When the reaction O-B(OEt)2* + H2O → O-B(OH)(OEt)* + EtOH (co-reactant's ligand exchange; following O-H* + B(OEt)3 → O-B(OEt)2* + EtOH; the grafted B is bonded to one O of the surface) on α-cristobalite SiO2(101) at a hydroxyl coverage of 4.9 nm⁻² (one OH per silanol Si) (lateral cell size 1.63 nm²) is calculated with HSE06-D3(BJ)//r2SCAN+rVV10, the E_LUMO − E_vac of the slab after reaction, with any gaseous byproduct removed is -1.16 eV.